Calculated properties

RPBE on rescaled r2SCAN geometries gives one additional O atom incorporated in an amorphous W4N matrix (mean of the supercells, without zero-point correction) (remark: not checked against measurements; the glass itself settled at a site, which makes this unsure; a most stable site has a host atom moved to another place, and a lower one may have been missed; a learned potential made the glass) an incorporation energy per atom at the most stable site (triplet O2 gas reference) of -2.21 eV. RPBE on rescaled r2SCAN geometries gives an extra O atom in amorphous Ta4N5 (mean over cells, without zero-point energy) (remark: not checked against measurements; a most stable site has a host atom moved to another place, and a lower one may have been missed; a learned potential made the glass) an incorporation energy per atom at the most stable site (triplet O2 gas reference) of -3.67 eV. RPBE on rescaled r2SCAN geometries predicts that one additional C atom incorporated in an amorphous Ta4N5 matrix (in one cell, at the most stable site, with nearby atoms Ta 2.08, Ta 2.13, Ta 2.13, Ta 2.19, Ta 2.32 Å away, without zero-point energy) (remark: not checked against measurements; a learned potential made the glass) has a solution energy at the most stable site (per atom, from diamond) of 0.34 eV. PBEsol on rescaled r2SCAN geometries gives one additional H atom incorporated in an amorphous W2N matrix (mean of the supercells, without zero-point correction) (remark: not checked against measurements; the glass itself settled at a site, which makes this unsure; a learned potential made the glass) an incorporation energy per atom at the most stable site (H2 gas reference) of -0.49 eV. r²SCAN predicts that one additional O atom incorporated in an amorphous MoN matrix (mean of the supercells, without zero-point correction) (remark: not checked against measurements; a most stable site has a host atom moved to another place, and a lower one may have been missed; a learned potential made the glass) has an incorporation energy per atom at the most stable site (triplet O2 gas reference) of -3.11 eV. RPBE on rescaled r2SCAN geometries gives an extra O atom in amorphous Ir45Ta55 (mean over cells, without zero-point energy) (remark: not checked against measurements; a site's energy may be too low, if the glass itself settled; a learned potential made the glass) an incorporation energy per atom at the most stable site (triplet O2 gas reference) of -3.02 eV. RPBE on rescaled r2SCAN geometries predicts that an extra O atom in amorphous TaC (in one cell, at the most stable site, with nearby atoms Ta 2.03, Ta 2.12, Ta 2.12, Ta 2.36 Å away, without zero-point energy) (remark: not checked against measurements; a learned potential made the glass) has an incorporation energy per atom at the most stable site (triplet O2 gas reference) of -3.06 eV. r²SCAN gives an extra O atom in amorphous W36Si14N50 (mean over cells, without zero-point energy) (remark: not checked against measurements; a learned potential made the glass) an incorporation energy per atom at the most stable site (triplet O2 gas reference) of -4.23 eV.